DFT results

quartz (silica) (P3221), silicon-site carbon complexed with oxygen-site carbon, charge 0, atom: C with 2 O at 1.33 to 1.34 Å and 1 C at 1.36 Å, part of the defect by PBEsol ΔSCF on r²SCAN geometries (remark: such values missed their lab check) => C 1s core-level binding energy shift relative to substitutional C on the Si site in charge state 0 -4.04 eV
clean TiN(100), C atom (bonded to 3 H and C; one of 2 alike) of intact adsorbed iPrOH, coverage 0.86 × 10¹⁴ cm⁻² by RPBE ΔSCF on r²SCAN+rVV10 geometries (remark: not checked against measurements; the hole is probably overscreened in this small cell) => core-level C 1s binding-energy shift (relative to C bonded to 3 H and C in gaseous iPrOH, after adding the adsorbate-free surface's work function) -1.61 eV
SiO2 on polar 4H-SiC surfaces, C atom (bonded to 1 F at 1.33 Å and 3 Si at 1.99 to 2.03 Å; bonded to the added F; 0.4 Å into the amorphous SiO2 from the interface at the Si face (0001) of 4H-SiC) at a C dangling bond (backed by three Si, a C adatom over a second-layer C) with added F (charge 0; 1.1 Å into the amorphous SiO2 from the interface at the Si face (0001) of 4H-SiC) in a stack by PBEsol ΔSCF on HSE06 geometries (remark: atoms' shifts narrowly missed their lab check; one small model of the interface) => C 1s core-level shift (CLS) referenced to the same atom in the defect-free cell 2.01 eV, C 1s core-level shift in the initial-state approximation, with respect to the same atom in the absence of the defect 2.04 eV, final-state relaxation contribution to the C 1s BE shift vs. the same atom with no defect -0.03 eV
clean (001) face of TiSi2 in the C54 structure, C atom (bonded to H, C and S, and to Si of the surface; one of 2 alike) of intact adsorbed thiophene, coverage 0.64 × 10¹⁴ cm⁻² by PBEsol ΔSCF on r²SCAN+rVV10 geometries (remark: not checked against measurements; the thin slab distorts; the surface is metastable, as it has a lower form) => core-level C 1s binding-energy shift (relative to C bonded to H, C and S in gaseous thiophene, after adding the adsorbate-free surface's work function) -2.20 eV
β-Si3N4(0001) with 6.0 F and 6.0 NH per nm², C atom (in C4H12HfO4; bonded to 3 H and O; C-O 1.39 Å; one of 3 alike) of reacted Hf(OMe)4 (turned into C4H12FHfO4 (with F from the slab, on Si)), coverage 0.67 × 10¹⁴ cm⁻² by PBEsol ΔSCF on r²SCAN+rVV10 geometries (remark: not checked against measurements; other products may be lower) => C 1s BE shift referenced to C with 3 H and one O as bonded neighbours in Hf(OMe)4 vapour -0.63 eV
bare Rh(111), C atom (bonded to 3 H and N; one of 2 alike) of intact adsorbed SiMe3(NMe2), coverage 1.01 per nm² by r²SCAN ΔSCF on r²SCAN+rVV10 geometries (remark: not checked against measurements) => C 1s binding energy plus the adsorbate-free surface's work function, minus the 1s binding energy of C bonded to 3 H and one N in gas-phase Me3SiNMe2 -0.62 eV, ΔBE_initial(C 1s) vs. C bonded to 3 H and N in Me3SiNMe2(g), with Φ of the adsorbate-free surface added 1.90 eV, relaxation contribution to the C 1s XPS chemical shift (referenced to C with 3 H and one N as bonded neighbors in TMSDMA vapor, work function of the surface before adsorption added) -2.52 eV
adsorbate-free Mo(110), C atom (in C10H9ClHf; bonded to H, 2 C and Hf, and to Mo of the surface; one of 2 alike) of reacted HfCp2Cl2 (split into C10H9ClHf (on Mo), H (on Mo) and Cl (on Mo)), coverage 0.89 × 10¹⁴ cm⁻² by PBEsol ΔSCF on r²SCAN+rVV10 geometries (remark: not checked against measurements; other products may be lower) => core-level C 1s binding-energy shift (relative to C bonded to H, 2 C and Hf in gaseous HfCp2Cl2, after adding the adsorbate-free surface's work function) -1.39 eV
NiSi(010) (clean surface, Pnma indexing, b = shortest axis), C atom (in C8H13Pt; bonded to 3 H and Pt; C-Pt 2.06 Å) of reacted Pt(MeCp)Me3 (split into C8H13Pt (on Si) and CH3 (on Si)), coverage 0.89 × 10¹⁴ cm⁻² by r²SCAN ΔSCF on r²SCAN+rVV10 geometries (remark: not checked against measurements; the thin slab distorts; the surface is metastable, as it has a lower form; other products may be lower) => C 1s photoemission binding-energy shift ΔEb from the C site bonded to 3 H and Pt in the gas-phase MeCpPtMe3 precursor, corrected by adding the surface's pre-adsorption work function -0.48 eV, initial-state part of the C 1s shift (relative to C bonded to 3 H and Pt in gaseous Pt(MeCp)Me3, after adding the adsorbate-free surface's work function) 1.59 eV, final-state (screening) part of the C 1s shift (relative to C bonded to 3 H and Pt in gaseous Pt(MeCp)Me3, after adding the adsorbate-free surface's work function) -2.07 eV
anatase TiO2(001) hydroxylated to 4.7 terminal OH groups/nm², C atom (in C11H24HfN3; bonded to 3 H and N; one of 6 alike) of reacted HfCp(NMe2)3 (turned into C11H24HfN3 (with H from the slab, on O)), coverage 0.78 × 10¹⁴ cm⁻² by r²SCAN ΔSCF on r²SCAN+rVV10 geometries (remark: not checked against measurements; the real surface's full reconstruction is left out; other products may be lower) => BE(C 1s) − BE(C 1s of C bound to 3 H and one N in gas-phase HfCp(NMe2)3) -0.03 eV, C 1s XPS binding energy shift due to initial-state effects, relative to C attached to 3 H and N in HfCp(NMe2)3 precursor vapor 0.81 eV, final-state component of the C 1s CLS vs C bonded to 3 H and N in HfCp(NMe2)3(g) -0.84 eV
Ru(0001), with a full layer of H in fcc hollows, C atom (in C6H19N2Si, which has no bond to the surface; bonded to 3 H and Si; C-Si 1.84 Å) of reacted SiMe2(NMe2)2 (turned into C6H19N2Si (with H from the slab, with no bond to the surface)), coverage 0.99 per nm² by r²SCAN ΔSCF on r²SCAN+rVV10 geometries (remark: not checked against measurements; other products may be lower; the hole is probably overscreened in this small cell; a charge-transfer final state, so the main line may lie higher) => C 1s CLS (reference: C bonded to 3 H and Si in gaseous BDMADMS, adsorbate-free surface WF added) 1.08 eV, final-state (screening) part of the C 1s shift (relative to C bonded to 3 H and Si in gaseous SiMe2(NMe2)2, after adding the adsorbate-free surface's work function) -1.38 eV
adsorbate-free Co(0001), C atom (in C6H5S; bonded to H and 2 C, and to Co of the surface; C-C 1.43 to 1.44 Å, C-surface Co 2.32 Å; one of 2 alike) of reacted PhSH (split into C6H5S (on Co) and H (on Co)), coverage 1.19 × 10¹⁴ cm⁻² by PBEsol ΔSCF on r²SCAN+rVV10 geometries (remark: not checked against measurements; other products may be lower) => core-level C 1s binding-energy shift (relative to C bonded to H and 2 C in gaseous PhSH, 1.39 and 1.40 Å from its heavy neighbours, after adding the adsorbate-free surface's work function) -0.54 eV
a-InGaZnO4 (6.9 OH/nm²), C atom (in C2H6Al; bonded to 3 H and Al; one of 2 alike) of the adsorbed product of the step O-H* + AlMe3 → O-AlMe2* + CH4, coverage 0.86 × 10¹⁴ cm⁻² by r²SCAN ΔSCF on r²SCAN+rVV10 geometries (remark: not checked against measurements; one small patch, and a learned potential made the glass; the surface is metastable, as it has a lower form; the product may have lower forms) => ΔBE(C 1s) vs. C bonded to 3 H and Al in AlMe3(g) -1.66 eV, initial-state contribution to the C 1s core-level shift relative to C bonded to 3 H and Al in gas-phase AlMe3 -0.78 eV, final-state (screening) part of the C 1s shift (relative to C bonded to 3 H and Al in gaseous AlMe3) -0.88 eV
clean GaAs(110), C atom (bonded to 2 O and C) of intact adsorbed acetic acid, coverage 0.74 × 10¹⁴ cm⁻² by HSE06 ΔSCF on r²SCAN+rVV10 geometries (remark: not checked against measurements; less sure, as electrons probably drifted into a level that the hole pulls down) => BE(C 1s) − BE(C 1s, C bonded to 2 O and C in AcOH gas) -1.43 eV
4H-SiC (P63mc), interstitial C next to interstitial O, 4H polytype, charge 0, on the C site with 4 Si at 1.88 to 1.90 Å, atom: C with 2 C at 1.52 to 1.53 Å and 2 Si at 1.72 to 2.01 Å, part of the defect by r²SCAN ΔSCF (remark: such values missed their lab check) => C 1s core-level binding energy shift relative to the average over C sites in the perfect crystal -0.39 eV, initial-state component of the C 1s XPS chemical shift, referenced to the mean of all carbon sites in the defect-free crystal -0.33 eV, final-state term of the C 1s CLS (referenced to the mean of all C sites in the defect-free bulk) -0.06 eV
hydroxylated monoclinic HfO2(-111), with 2.3 terminal OH and 2.3 bridging OH per nm², C atom (bonded to H, O and C) of intact adsorbed benzaldehyde, coverage 0.76 per nm² by HSE06 ΔSCF on r²SCAN+rVV10 geometries (remark: not checked against measurements; less sure, as electrons probably drifted into a level that the hole pulls down) => core-level C 1s binding-energy shift (relative to C bonded to H, O and C in gaseous benzaldehyde) 0.14 eV
p(2×2) asymmetric-dimer reconstruction of clean Si(100), C atom (bonded to 3 H and Al, and to Si of the surface) of intact adsorbed AlHMe2, coverage 0.85 × 10¹⁴ cm⁻² by r²SCAN ΔSCF on r²SCAN+rVV10 geometries (remark: not checked against measurements; at best metastable, as a reacted form is lower) => core-level C 1s binding-energy shift (relative to C bonded to 3 H and Al in gaseous AlHMe2) 0.63 eV, initial-state part of the C 1s shift (relative to C bonded to 3 H and Al in gaseous AlHMe2) 3.00 eV, final-state (screening) part of the C 1s shift (relative to C bonded to 3 H and Al in gaseous AlHMe2) -2.37 eV
Ir(111)-(2×2) with 0.25 ML of O in fcc sites, C atom (bonded to N and 2 C; C-N 1.35 Å, C-C 1.39 to 1.41 Å) of intact adsorbed benzotriazole, coverage 0.98 × 10¹⁴ cm⁻² by PBEsol ΔSCF on r²SCAN+rVV10 geometries (remark: not checked against measurements) => core-level C 1s binding-energy shift (relative to C bonded to N and 2 C in gaseous benzotriazole, 1.36, 1.39 and 1.41 Å from its heavy neighbours, after adding the adsorbate-free surface's work function) -0.30 eV
clean AlN(10-10), C atom (bonded to 3 H and Ga; one of 2 alike) of intact adsorbed GaMe3, coverage 1.08 × 10¹⁴ cm⁻² by r²SCAN ΔSCF on r²SCAN+rVV10 geometries (remark: not checked against measurements; partly dissociated, with a bond stretched by over 18%; at best metastable, as a reacted form is lower) => C 1s core-level shift relative to C bonded to 3 H and Ga in gas-phase GaMe3 -1.15 eV, initial-state part of the C 1s shift (relative to C bonded to 3 H and Ga in gaseous GaMe3) 0.12 eV, final-state (screening) part of the C 1s shift (relative to C bonded to 3 H and Ga in gaseous GaMe3) -1.27 eV
(0001)-oriented α-Al2O3 with its surface hydroxylated to 15.3 bridging OH per nm², C atom (bonded to 3 H and O; one of 4 alike) of intact adsorbed Hf(OMe)4, coverage 0.73 × 10¹⁴ cm⁻² by r²SCAN ΔSCF on r²SCAN+rVV10 geometries (remark: not checked against measurements) => C 1s BE shift referenced to C with 3 H and one O as bonded neighbours in Hf(OMe)4 vapour -2.05 eV, initial-state part of the C 1s shift (relative to C bonded to 3 H and O in gaseous Hf(OMe)4) -1.19 eV, final-state (screening) part of the C 1s shift (relative to C bonded to 3 H and O in gaseous Hf(OMe)4) -0.86 eV
clean Si-Co-Si trilayer-terminated CoSi2(111), C atom (in CO; bonded to O, and to Co of the surface) of reacted Mo(CO)6 (split into C5MoO5 (on Co and Si) and CO (on Co)), coverage 0.91 × 10¹⁴ cm⁻² by r²SCAN ΔSCF on r²SCAN+rVV10 geometries (remark: not checked against measurements; other products may be lower) => C 1s core-level shift (work function of the adsorbate-free surface added) with respect to C bound to O and Mo in gaseous molybdenum hexacarbonyl -2.12 eV, initial-state part of the C 1s shift (relative to C bonded to O and Mo in gaseous hexacarbonylmolybdenum, after adding the adsorbate-free surface's work function) 0.48 eV, final-state (screening) part of the C 1s shift (relative to C bonded to O and Mo in gaseous hexacarbonylmolybdenum, after adding the adsorbate-free surface's work function) -2.60 eV